Simulation summary

Calculations on Ge on the Si site complexed with an O vacancy defect in alpha-quartz silicon(IV) oxide (P3221, no. 154) (charge -1, spin 1/2, about C1 symmetry, nucleus: O with 1 Si at 1.58 Å and 1 Ge at 1.84 Å, 1.84 Å from the atom with the most spin) with HSE06 (remark: a lower, rearranged state exists) yield a p-projected spin magnetization within the atom's PAW sphere of 0.015 electrons.